DFT results

1. PaNS (Pnma), C dopant on a N site: the study of a defect (r²SCAN, along one configuration coordinate) width of the acceptor-related luminescence band at room temperature 0.33 eV, Huang-Rhys factor of the defect 8.9
2. Ge2SiSe4Br4 (P2221), As on Se's site: the study of a defect (r²SCAN+rVV10, along one configuration coordinate) width of the acceptor-related luminescence band at room temperature 0.38 eV, Huang-Rhys factor of the defect 21.8
3. AgBe₂AlS₄ (I-4), P dopant on a S site: the study of a defect (r²SCAN, along one configuration coordinate) width of the acceptor-related luminescence band at room temperature 0.34 eV, Huang-Rhys factor of the defect 5.5
4. KCuZnTiSe₃S (Ama2), P dopant on a S site: the study of a defect (r²SCAN, along one configuration coordinate) width of the acceptor-related luminescence band at room temperature 0.31 eV, Huang-Rhys factor of the defect 11.8
5. Pb₃CdI₈ (P6₃mc), Tl dopant on a Pb site: the study of a defect (r²SCAN+rVV10, along one configuration coordinate) width of the acceptor-related luminescence band at room temperature 0.39 eV, Huang-Rhys factor of the defect 47.3
6. RbGaSi₂S₆ (P1), P dopant on a S site: DFT (r2SCAN) width of the acceptor-related luminescence band at room temperature 0.43 eV
7. GeS₂ (Ibam), P dopant on a S site: the study of a defect (r²SCAN+rVV10, along one configuration coordinate) width of the acceptor-related luminescence band at room temperature 0.33 eV, Huang-Rhys factor of the defect 8.3
8. Ag₂MgSnO₄ (C2/c), Pd dopant on an Ag site: the study of a defect (r²SCAN+rVV10, along one configuration coordinate) width of the acceptor-related luminescence band at room temperature 0.23 eV
9. GeSi₁₄C₁₅ (Cm), B dopant on a C site: the study of a defect (r²SCAN+rVV10, along one configuration coordinate) width of the acceptor-related luminescence band at room temperature 0.40 eV, Huang-Rhys factor of the defect 4.1
10. Bi₂MgO₄ (P4₂/mbc), Pb dopant on a Bi site: DFT (r2SCAN) width of the acceptor-related luminescence band at room temperature 0.55 eV
11. Ag₃InSb₂S₆ (R3), Pd dopant on an Ag site: the study of a defect (r²SCAN+rVV10, along one configuration coordinate) width of the acceptor-related luminescence band at room temperature 0.22 eV
12. Li₂CuPS₄ (I-4), Ni dopant on a Cu site: the study of a defect (r²SCAN, along one configuration coordinate) width of the acceptor-related luminescence band at room temperature 0.32 eV, Huang-Rhys factor of the defect 7.1
13. Be2SeS (Pna21), P on S's site: the study of a defect (r²SCAN, along one configuration coordinate) width of the acceptor-related luminescence band at room temperature 0.42 eV, Huang-Rhys factor of the defect 6.4
14. Li₂Mg₂Hg₃Al₂S₉ (Cm), P dopant on a S site: the study of a defect (r²SCAN+rVV10, along one configuration coordinate) width of the acceptor-related luminescence band at room temperature 0.44 eV, Huang-Rhys factor of the defect 16.9
15. MgBeSe₂ (Pna2₁), As dopant on a Se site: the study of a defect (r²SCAN, along one configuration coordinate) width of the acceptor-related luminescence band at room temperature 0.42 eV, Huang-Rhys factor of the defect 12.3
16. Mg2CdZnS4 (Pmn21), P on S's site: the study of a defect (r²SCAN, along one configuration coordinate) width of the acceptor-related luminescence band at room temperature 0.44 eV, Huang-Rhys factor of the defect 17.0